Calculated properties

Formula & Symmetry & Case & Theory & Result \\
\hline
CuScRb2P2 & P-4m2 & (001)-oriented surface & HSE06, as a correction to r2SCAN+rVV10 & E_vac − E_VBM (HSE06) 1.38 eV; HSE06 electron affinity of the most stable surface -0.64 eV \\
Ra2Ba2O7 & P4/nmm & (001)-oriented surface & r²SCAN & semilocal ionization energy 3.66 eV; depth of the conduction band minimum below the vacuum level in semilocal DFT 1.53 eV \\
Pt2AuSb2Te4 & P-3m1 & - & r2SCAN+rVV10 & E_f -0.28 eV/atom \\
sodium monogermanide & I4_1/a & (100)-oriented surface & r²SCAN & electron work function 2.56 eV \\